Simulation summary

Within r2SCAN+rVV10, P21/m Ir4Si5(001) on P42/mnm MoO2(101) is found to have a W_sep of 2.47 J/m^2 and a shortest film–substrate distance of 1.64 angstrom.
Within r2SCAN+rVV10 with HSE06 band edges, Cd(0001)/monolayer WSi2N4 (remark: this method failed a lab check: a barrier's change between two contacts, against spectra) is found to have an electron injection barrier of 0.483 eV and a hole injection barrier of 2.21 eV.
Within evGW0, orthorhombic CsY2F7 (Cmmm, no. 65) is found to have a computed VBM–CBM gap of 11.42 eV.
Within r2SCAN+rVV10, the NdPt2(111)/trigonal GeO2(10-10) interface is found to have a shortest film–substrate distance of 2.32 angstrom.
Within r2SCAN+rVV10, YOBr on Mo0.5W0.5S2 is found to have an Eb of 13.5 meV/Å^2, an interlayer separation of 3.46 angstrom and an interface dipole of -0.0883 eV.
Within HSE06 with r2SCAN's spin-orbit shift, a bilayer with HfSSe on top of ZrSe2 is found to have a computed band gap of ZrSe2 of 1.08 eV and a computed band gap of HfSSe of 1.41 eV.
Within r2SCAN+rVV10, the Co(0001)/BaO(110) interface (remark: this method failed a lab check: a work of adhesion's change between two substrates) is found to have a W_sep of 1.24 J/m^2, an effective work of adhesion min(W_sep, 2γ_metal) of 1.24 J/m^2 and a Young contact angle θY of 121 °.
the orthorhombic iron disilicide (110) surface (non-spin-polarized) was studied in r2SCAN, where its γ_surf equals 1.91 J/m^2.
Nd0.8Sc0.2O1.5 in contact with GaN was studied in r2SCAN with hybrid band edges (remark: a learned potential made the glass; 4f levels left out), where its valence band offset (VBO, barrier for holes) equals 0.158 eV.
Within r2SCAN+rVV10, the NbPd3(001)/Pd(100) interface is found to have a W_sep of 5.93 J/m^2, a shortest film–substrate distance of 2.71 angstrom and a contact potential of -0.387 eV.
Within r2SCAN+rVV10, the Ag(111)/YH2(111) interface is found to have a W_sep of 1.60 J/m^2, a shortest film–substrate distance of 2.37 angstrom and a contact potential of 1.77 eV.
Within r2SCAN+rVV10, the V2AlC(10-10)/IrSi(010) interface is found to have a W_sep of 2.69 J/m^2, a shortest film–substrate distance of 2.43 angstrom and a contact potential of -0.596 eV.
Within r2SCAN+rVV10, the Au(100)/Mg2NF(001) interface is found to have a shortest film–substrate distance of 2.39 angstrom and an interface dipole of 1.76 eV.
Within r2SCAN+rVV10 with HSE06 band edges, SnO2(101)/Si2N2O(010), fit 4 is found to have a valence-band offset (SnO2 minus Si2N2O) of -1.02 eV and a conduction-band offset (SnO2 minus Si2N2O) of -4.82 eV.
Within r2SCAN+rVV10 with HSE06 band edges, KHgF3(110)/InAs(110) is found to have a valence-band offset (KHgF3 minus InAs) of -1.12 eV and a conduction-band offset (KHgF3 minus InAs) of 0.757 eV.
orthorhombic Ba2MgAsP (Cmc2_1, no. 36) was studied in evGW0, where its computed VBM–CBM gap equals 1.81 eV.
Within r2SCAN+rVV10, the TiAl3(112)/Gd2O3(110) interface is found to have a shortest film–substrate distance of 1.84 angstrom and an interface dipole of 2.21 eV.
Within r2SCAN+rVV10, the Ru(0001)/Si2CN4(100) interface (remark: this method failed a lab check: work of separation) is found to have a W_sep of 2.04 J/m^2.
the Nb3Pt(110)/KZnF3(110) interface was studied in r2SCAN+rVV10 (remark: this method failed a lab check: work of separation), where its W_sep equals 1.95 J/m^2.
Within r2SCAN+rVV10, the Au(100)/ScPtSb(100) interface (remark: this method failed a lab check: work of separation) is found to have a W_sep of 2.16 J/m^2.
the Ag(100)/TiO(20-1) interface was studied in r2SCAN+rVV10, where its W_sep equals 1.93 J/m^2, its shortest film–substrate distance equals 2.49 angstrom and its contact potential equals 1.49 eV.
Within r2SCAN+rVV10, the BaZnO2(01-12)/Ba2ZnO3(010) interface is found to have a W_sep of 0.812 J/m^2, a shortest film–substrate distance of 1.96 angstrom and an interface dipole of 1.89 eV.
Within r2SCAN+rVV10, the SnSe2(0001)/hexagonal MoTe2(0001) interface is found to have a W_sep of 0.266 J/m^2, a shortest film–substrate distance of 3.59 angstrom and an interface dipole of 0.653 eV.
Within r2SCAN+rVV10 with HSE06 band edges, ZnGeP2(110)/hexagonal BN(0001) is found to have a valence-band offset (ZnGeP2 minus BN) of 1.19 eV and a conduction-band offset (ZnGeP2 minus BN) of -2.46 eV.
MgO(100)/hexagonal BN(0001) was studied in r2SCAN+rVV10 with HSE06 band edges, where its valence-band offset (MgO minus BN) equals 0.403 eV and its conduction-band offset (MgO minus BN) equals 1.58 eV.
Within HSE06 with spin–orbit coupling, the InxAl1−xAs (x = 0.25)/Al0.3125Ga0.6875As0.625Sb0.375 interface, strained to GaAs (001) is found to have a conduction-band offset (Al0.3125Ga0.6875As0.625Sb0.375 minus In0.25Al0.75As) of 0.152 eV, a valence-band offset (In0.25Al0.75As minus Al0.3125Ga0.6875As0.625Sb0.375) of -0.733 eV, a computed band gap of In0.25Al0.75As of 1.79 eV and a computed band gap of Al0.3125Ga0.6875As0.625Sb0.375 of 1.21 eV.
the Ag(111)/LaBO3(011) interface was studied in r2SCAN+rVV10, where its shortest film–substrate distance equals 2.57 angstrom and its interface dipole equals 1.47 eV.
Within r2SCAN+rVV10 with HSE06 band edges, Cu(100) on a BaTe(100) substrate (remark: this method failed a lab check: a barrier's change between two metals on one substrate) is found to have an electron injection barrier of 0.316 eV and a hole injection barrier of 1.73 eV.
Within r2SCAN+rVV10, the Rh(001)/LaAlO3(10−10) interface (remark: this method failed a lab check: a work of adhesion's change between two substrates) is found to have a W_sep of 1.52 J/m^2, an effective work of adhesion min(W_sep, 2γ_metal) of 1.52 J/m^2 and a Young contact angle θY of 120 °.
ZrSi2(001) on a PtO2(010) substrate was studied in r2SCAN+rVV10 with HSE06 band edges (remark: this method failed a lab check: a barrier's change between two metals on one substrate), where its electron injection barrier equals 0.890 eV and its hole injection barrier equals 1.22 eV.
LaRh(010) on a GdScO3(001) substrate was studied in r2SCAN+rVV10 with HSE06 band edges (remark: this method failed a lab check: a barrier's change between two metals on one substrate; 4f levels left out), where its electron injection barrier equals 2.55 eV and its hole injection barrier equals 3.74 eV.
NiW on Al2O3 was studied in r2SCAN (remark: a learned potential made the glass), where its metal work function after separation from the dielectric equals 4.45 eV and its work of adhesion Wad for rigid separation equals 1.86 J/m^2.